At the HISS level, As2GaIn2Sb in Cm shows a calculated smallest direct gap of 0.447 eV.